Fm3̄m SrF₂(110)/1L MoSe₂ / r²SCAN+rVV10 (remark: this method missed its lab check) / electronic contribution to the film's out-of-plane dielectric constant: 2.18
Pmc21 AlGaN2(010) on Fm-3m TaC(100) / r²SCAN+rVV10 (remark: carriers leaked into the film; this method missed its lab check) / electronic contribution to the film's out-of-plane dielectric constant: 4.76
C2/c Y₂SiO₅(201̄)/Im3̄m Ta(110) / r²SCAN+rVV10 (remark: this method missed its lab check) / electronic contribution to the film's out-of-plane dielectric constant: 3.35
Fd3̄m C(111)/Fm3̄m CoSi₂(111) / r²SCAN+rVV10 (remark: this method missed its lab check) / electronic contribution to the film's out-of-plane dielectric constant: 5.93
Pnma LaLuO₃(100)/Fm3̄m Pd(100) / r²SCAN+rVV10 (remark: this method missed its lab check) / electronic contribution to the film's out-of-plane dielectric constant: 4.44
Aea2 Si₂CN₄(100)/Fm3̄m Cu(110) / r²SCAN+rVV10 (remark: this method missed its lab check) / electronic contribution to the film's out-of-plane dielectric constant: 2.89
amorphous SiO₂/4H-SiC(112̄0), slab 3 of 3 / r²SCAN+rVV10 (remark: not checked against measurements) / electronic contribution to the film's out-of-plane dielectric constant: 2.00
Fm-3m ZrO2(110) on Im-3m W(110) / r²SCAN+rVV10 (remark: this method missed its lab check) / electronic contribution to the film's out-of-plane dielectric constant: 5.33
Fm3̄m MgO(100)/Fm3̄m TiC(100) / r²SCAN+rVV10 (remark: this method missed its lab check) / electronic contribution to the film's out-of-plane dielectric constant: 3.02
Fm3̄m SrF₂(111)/graphene / r²SCAN+rVV10 (remark: this method missed its lab check) / electronic contribution to the film's out-of-plane dielectric constant: 2.18
Fm-3m BaF2(111) on Fm-3m HfN(100) / r²SCAN+rVV10 (remark: this method missed its lab check) / electronic contribution to the film's out-of-plane dielectric constant: 2.31
P4/nmm LaOCl(001) on Pm-3m NiAl(110) / r²SCAN+rVV10 (remark: this method missed its lab check) / electronic contribution to the film's out-of-plane dielectric constant: 3.95